DFT results

crystal; symmetry; case; theory; remark; result
CaTlSbBr2Cl4; C2; -3% uniaxial strain along [001]; r2SCAN; -; "maximum first-shell bond length around antimony 2.821 Å; average Poisson strain 0.763 %"
Ag2InAlS2Se2; P1; -; HSE06; -; computed lowest direct band-gap energy E_dir 1.909 eV
Ir2SbAsSe2; P21; -; r2SCAN; -; static dielectric constant ε_0 20
SnC2N2Te2; P-1; -; HSE06; -; computed electronic band gap 2.3 eV
Be3Zn3SeTe5; P3m1, trigonal; -; PBEsol; doubtful; static dielectric constant ε_0 10
Al3NPAs; Imm2, orthorhombic; at a pressure of 10 GPa; r²SCAN0; -; computed lowest direct band-gap energy E_dir 2.366 eV
Sr2Co6Al3Ga; P-6m2, hexagonal; -; SevenNet-0 (machine-learned potential); -; V/N 16 A^3/atom
ZrV3Ru4; P4/mmm, tetragonal; -; MACE-MPA-0 (machine-learned potential); -; ΔH_f -0.3 eV atom⁻¹
Mg2Hg2SSe3; P3m1; -; HSE06; -; computed electronic band gap 1.0 eV
Sn2HfSiO6; R3, rhombohedral; -; rVV10; -; m_e* 0.97 m0
Ta2TiVSi4; Pmm2; -; PET-OMAD-S (machine-learned potential); -; ΔH_f -0.4 eV atom⁻¹
Ru2NiAl3; P-3m1, trigonal; at a pressure of 2.5 GPa; HSE06; -; computed electronic band gap 0.0 eV
Sr2RuH6; Fm-3m, cubic; +2% (001) biaxial strain; r2SCAN; -; "total energy per atom referenced to zero strain 3.610 meV per atom; average in-plane stress (tensile positive) 2.311 GPa"
MgRhZn; Amm2, orthorhombic; -; PBEsol; -; B_0 122 GPa
V5In; Cmmm, orthorhombic; lattice parameters set to V5Al values; HSE06; -; density of states within about 0.2 eV of the Fermi energy 0.534 states/eV per atom
ZrF4; Fddd, orthorhombic; lattice parameters set to PtF4 values; PBEsol; -; "⟨d_NN⟩ 2.085 Å; average Zr-site bond length (6 nearest neighbors) 2.127 Å"
CaTa2O6; P4/mmm; -; PBEsol; -; ΔH_f -3.1 eV atom⁻¹
Ta2GaB; P63/mmc; -; SCAN; -; ΔH_f -0.5 eV atom⁻¹
Sn3Si2; R-3m; -; TM; -; density of states within about 0.2 eV of the Fermi energy 0.057 states/eV per atom
AgCdAlS3; Cm, monoclinic; -; r²SCAN+SOC; -; V/N 23 A^3/atom
SrFe2O6; P-31m, trigonal; -; r2SCAN; not the ground state; "maximum local spin moment 2.384 μB; hole effective mass (harmonic mean over directions) 2.410 m0"
ScNi3B2; P6/mmm, hexagonal; -; r2SCAN; -; V/N 10 A^3/atom
In3Ga2AlAs6; Pmm2; -; mTASK; -; computed electronic band gap 1.2 eV
TaPd2Ni; P4/mmm, tetragonal; -3.6% (001) biaxial strain, out-of-plane dimension fixed; HSE06; -; net magnetization 0.3 μ_B/atom